According to rev-vdW-DF2, SrPt3In2 in P6/mmm (on the lattice of SrPt3Al2) (remark: doubtful) has a density of states within about 0.2 eV of the Fermi energy of 0.277 states/eV per atom. According to HSE, Zr2RhP in Amm2 has a density of states within about 0.2 eV of the Fermi energy of 0.548 states/eV per atom and a Fermi velocity averaged over the Fermi surface of 4.381 10⁵ m/s.